First-principles data

Calculations on ordered Hg₀.₈Cd₀.₂Te in P3m1 with r2SCAN+rVV10 yield a volume of 34.8 Å³ per atom.